| Compound | Symmetry | Functional | Result |
|---|---|---|---|
| cubic HfMnCo4(111) slab | #216 | r2SCAN meta-GGA | fluorine adsorption energy calculated with the r²SCAN functional -1.734 eV |
| monoclinic SrV2O6 | #12 | HSE06 hybrid DFT | calculated minimum direct band gap 4.62 eV; calculated band gap in the presence of spin-orbit coupling 4.56 eV |